Computed values

aluminum nitride, B incorporated on the Al sublattice neighboring Hf incorporated on the Al sublattice, charge 0, spin 1/2, about C1 symmetry, nucleus: Al with 4 N at 1.88 to 1.95 Å, 2.87 Å from the atom with the most spin
functional: PBEsol on HSE06 geometries
net spin on the atom (in its Voronoi cell): 0.090 electrons

beta-Si3N4 in P63/m, C on N's site next to a vacancy of N, on the N site with 3 Si neighbours at a mean 1.73 Å and the N site with 3 Si neighbours at a mean 1.74 Å, net spin 1 μB at charge +1 and 0 μB at charge 0, in a metastable form at charge +1
functional: HISS
remark: one charge is never the lowest (negative U); one vibration describes it poorly; such values missed their lab check
Huang Rhys factor (charge +1, from the geometry of charge 0): 35
effective phonon energy (charge +1, along the +1/0 configuration coordinate): 27 meV
Huang Rhys factor (charge 0, from the geometry of charge +1): 40
effective phonon energy (charge 0, along the +1/0 configuration coordinate): 30 meV
emission width at 0 K (electron capture at charge +1): 0.44 eV

titanium disilicide in Cmcm, C49 structure, axes a < c < b, uniaxial tension along [100], other stresses relaxed
functional: r²SCAN
transverse strain (perpendicular to the load and to [010], at 1% tensile strain): -0.3 %
transverse strain (perpendicular to the load and to [010], at 2.5% tensile strain): -0.7 %
transverse strain (perpendicular to the load and to [010], at 5% tensile strain): -1.3 %
transverse strain (perpendicular to the load and to [010], at 7.5% tensile strain): -2.0 %
transverse strain (perpendicular to the load and to [010], at 10% tensile strain): -2.6 %
transverse strain (perpendicular to the load and to [010], at 12.5% tensile strain): -3.3 %

Mg on Hf's site near the interface of amorphous HfO2 on amorphous InGaZn4O7, 0.7 Å into the amorphous HfO2 from interface 1, at a site bonded to 5 O
functional: r²SCAN
remark: one site in one model; a metastable level in HSE06; not converged with the cell's size; the same calculation in HSE06 missed its lab check
transition level above valence band of amorphous InGaZn4O7 (-1/-2): 0.74 eV

H interstitial in amorphous In-Hf-O (In:Hf = 5:1), 155-atom supercell, sample 5, EF at the CBM, referenced to ½H2
functional: HSE06 (relaxed in HSE06)
remark: a learned potential made the glass; not checked against measurements
formation energy at the most stable site (charge +1): -0.97 eV
formation energy at the most stable site (charge -1, counting only the hydride at -1): 0.67 eV
formation energy at the most stable site (charge -1, as a hydroxyl beside two trapped electrons): 0.21 eV

a regular O atom (as a self-trapping site) near the interface of amorphous Al2O3 on amorphous InGa3Zn2O8, 3.8 Å into the amorphous Al2O3 from interface 2, at a site bonded to 2 Al
functional: HSE06
remark: one site in one model; shallow levels aren't counted
stable charge with the Fermi level at the VBM of amorphous InGa3Zn2O8: 1 e
stable charge with the Fermi level at the CBM of amorphous InGa3Zn2O8: 0.00 e

monoclinic HfO2 in P21/c, Lu on Hf's site next to Ta on Hf's site, charge 0, atom: Ta with 7 O at 1.91 to 2.21 Å, part of the defect
functional: PBEsol ΔSCF on r²SCAN geometries
remark: such values missed their lab check, which had only other elements; the frozen core may make Ta's shifts 10 to 20% too large
core-level Ta 4f binding-energy shift (relative to Ta on Hf's site at charge +1): -0.29 eV

short-circuited Rh/PbTiO3/Rh heterostructure (tetragonal P4mm film, all layers (001)-oriented), 16 cation planes, lower termination TiO2, upper termination PbO, face-centered cubic Rh epitaxially strained to the film, no intermixing, single domain, P away from the lower interface
functional: LDA on r²SCAN+rVV10 geometries
remark: not checked against measurements
out-of-plane electric field in the film (negative if it opposes the polarization): 0.0 MV/cm